Computed values

beta-Mn-type Al2Mo3C, Cu substitutional on Mo (Cu_Mo), 1/12 substitution | r2SCAN meta-GGA | ΔE_sub: 0.87 eV
YTl2InBr6 (R3), Pb substituting for In, 1 in 4 | r²SCAN+rVV10 | ΔE_sub: 0.57 eV
CsCl-type RuSi (Pm-3m), Mn substituting for Ru, 1 in 16 | DFT (PBEsol) | ΔE_sub: 0.39 eV
orthorhombic BiIn2Pd8 (No. 65), Zn substitutional on In (Zn_In), 1/6 substitution | BEEF-vdW (remark: doubtful: it includes the strain energy of another functional's geometry) | ΔE_sub: 0.59 eV
m-lanthanum niobate, Ru substitutional on Nb (Ru_Nb), 1/4 substitution | r²SCAN+D3(BJ) | ΔE_sub: 7.83 eV
monoclinic niobium tetratelluride (No. 15), Au substitutional on Nb (Au_Nb), 1/6 substitution | r2SCAN meta-GGA (remark: doubtful: it includes the strain energy of another functional's geometry) | ΔE_sub: 2.87 eV
trigonal GeBi4Te7 (No. 164), Si substitutional on Te (Si_Te) (site 2 of 4), 1/21 substitution | r²SCAN+rVV10 (remark: doubtful) | ΔE_sub: 2.61 eV
trigonal Si2GeSn (No. 164), Bi substitutional on Ge (Bi_Ge), 1/8 substitution | vdW-DF3-opt1 (remark: doubtful: it includes the strain energy of another functional's geometry) | ΔE_sub: 1.13 eV
ZrPdSi (Pnma), Zn substituting for Pd, 1 in 8 | PET-OMat-S (machine-learned potential) | ΔE_sub: 1.27 eV
rhombohedral SnHfMg2O6 (No. 146), Lu substitutional on Hf (Lu_Hf), 1/4 substitution | r2SCAN meta-GGA (remark: doubtful) | ΔE_sub: 3.18 eV
rhombohedral TaTi3CrC5 (No. 160), Hf substitutional on Ti (Hf_Ti) (site 3 of 3), 1/12 substitution | r2SCAN meta-GGA | ΔE_sub: 0.13 eV
NaPt3O4 (Pm-3n), Mn substituting for Pt, 1 in 12 | HSE06 hybrid DFT (remark: doubtful: it includes the strain energy of another functional's geometry) | ΔE_sub: -2.71 eV
BaSiO3 (P212121), Se substituting for O (site 2 of 3), 1 in 24 | DFT (PBEsol) | ΔE_sub: 3.65 eV
tetragonal TiSn2O4 (No. 135), Tl substitutional on Sn (Tl_Sn), 1/8 substitution | r2SCAN meta-GGA | ΔE_sub: 1.24 eV
trigonal MoW3S5Te3 (No. 156), Nb substitutional on W (Nb_W) (site 1 of 3), 1/9 substitution | LAK (remark: doubtful: it includes the strain energy of another functional's geometry) | ΔE_sub: -1.01 eV
karrooite (magnesium dititanate), P substitutional on O (P_O) (next to 1 Mg and 3 Ti), 1/30 substitution | DFT (PBEsol) | ΔE_sub: 7.72 eV
VPd8 (I4/mmm), Au substituting for Pd (next to 10 Pd and 2 V), 1 in 24 | DFT (PBEsol) | ΔE_sub: 0.08 eV
Ba2YInSe5 (P21), As substituting for Se (next to 1 Y), 1 in 20 | HSE06 hybrid DFT | ΔE_sub: 2.80 eV
Mo2SeTe3 (P2/m), As substituting for Se, 1 in 4 | rVV10 (remark: doubtful) | ΔE_sub: 1.17 eV
cubic V2Y2O7 (No. 227), Bi substitutional on Y (Bi_Y), 1/8 substitution | r2SCAN meta-GGA | ΔE_sub: 7.02 eV
hexagonal Al5Co2 (No. 194), Sn substitutional on Al (Sn_Al) (next to 10 Al and 3 Co), 1/20 substitution | DFT (PBEsol) | ΔE_sub: 1.03 eV
triclinic AlSr2GeAs (No. 2), Sn substitutional on Ge (Sn_Ge), 1/6 substitution | r²SCAN+SOC (remark: doubtful: it includes the strain energy of another functional's geometry) | ΔE_sub: -0.14 eV
cubic GaZnCoRh (No. 216), Hg substitutional on Ga (Hg_Ga), 1/8 substitution | MACE-MPA-0 (machine-learned potential) | ΔE_sub: 2.22 eV
trigonal NbTi4HfN6 (No. 156), Sn substitutional on Ti (Sn_Ti) (site 1 of 4), 1/16 substitution | HSE06 hybrid DFT (remark: doubtful: it includes the strain energy of another functional's geometry) | ΔE_sub: 7.48 eV
monoclinic lutetium tantalate (No. 13), Rh substitutional on Lu (Rh_Lu), 1/4 substitution | DFT-LDA (remark: doubtful: it includes the strain energy of another functional's geometry) | ΔE_sub: 8.29 eV
triclinic GaAg3Ca3 (No. 2), Al substitutional on Ga (Al_Ga), 1/4 substitution | r2SCAN meta-GGA | ΔE_sub: 0.30 eV
rhombohedral BaBiO3 (R-3), Zr substituting for Bi (site 1 of 2), 1 in 8 | DFT-LDA (remark: doubtful: it includes the strain energy of another functional's geometry) | ΔE_sub: -7.95 eV
C15 Ni2Sc, Mg substitutional on Sc (Mg_Sc), 1/8 substitution | DFT (PBEsol) | ΔE_sub: 0.66 eV
orthorhombic PtCa2O4 (No. 55), N substitutional on O (N_O) (next to 2 Pt), 1/16 substitution | GAM (remark: doubtful: it includes the strain energy of another functional's geometry) | ΔE_sub: 3.27 eV
orthorhombic PdPt3Ca2Si4 (No. 21), Ge substitutional on Si (Ge_Si) (site 2 of 3), 1/12 substitution | r2SCAN meta-GGA | ΔE_sub: 0.46 eV
vacancy-ordered double perovskite Rb2HfCl6 (Fm-3m), Ta substituting for Hf, 1 in 4 | MACE-MPA-0 (machine-learned potential) | ΔE_sub: 3.05 eV
tetragonal Sn3AgPd12 (No. 123), In substitutional on Sn (In_Sn) (site 1 of 2), 1/6 substitution | HSE06 hybrid DFT | ΔE_sub: 0.20 eV